DFT results

ZrPd₅Ga [P4/mmm], [001] axis strained uniaxially by +2% by PBEsol => mean density of states in a window of roughly ±0.2 eV centred on EF 0.185 states/eV per atom, energy relative to the unstrained structure 2.259 meV per atom, uniaxial normal stress (compression negative) 2.367 GPa
Zn₂Si₂P₃Sb [C2], in the Zn₂Si₂As₃Sb lattice by HSE06 => theoretical direct band gap 1.605 eV, reciprocal of the direction-averaged inverse hole effective mass 0.228 m₀
CaIrPb₂ [Cmcm] by HSE06 => cell volume per atom 24.1 Å^3/atom
CaSbS2F [P4/nmm] by r²SCAN+D3(BJ) => cell volume per atom 20.1 Å^3/atom
CsK₂F₃ [P-3m1] by evGW@r²SCAN => theoretical electronic band gap 10.64 eV
HfTiO4 [Pmmn] by HSE06 => theoretical direct band gap 3.722 eV
Li₂GeBr₄ [I4/mmm] by r2SCAN => formation energy -1.13 eV per atom
BaSiO3 [R-3m] by TPSS (remark: doubtful: it includes the strain energy of another functional's geometry) => formation energy -2.86 eV per atom [experiment: BaSiO3 (P212121): formation enthalpy -1623.6 kJ/mol (298 K)]
Ca3PbH2 [Cmcm] by HSE06 => Debye temperature derived from elastic moduli 296.9 K
TlPb₂F₅ [I4/mmm], in the CsPb₂F₅ lattice by vdW-DF3-opt2 => Hill shear modulus 10.85 GPa, Young's modulus (Voigt–Reuss–Hill average) 28.37 GPa, elastic modulus C11 87.38 GPa, elastic modulus C12 33.06 GPa, elastic modulus C13 4.30 GPa
Rb₃NiO₂ [P4₂/mnm], ferromagnetic order by MS-B86bl => largest atomic spin magnetic moment 0.829 Bohr magnetons
Ru₅CoNi₂ [I4/mmm], external pressure of 4 GPa by OFR2 => mean density of states in a window of roughly ±0.2 eV centred on EF 1.089 states/eV per atom, spin polarization P close to the Fermi level 1.48 %, largest atomic spin magnetic moment 1.292 Bohr magnetons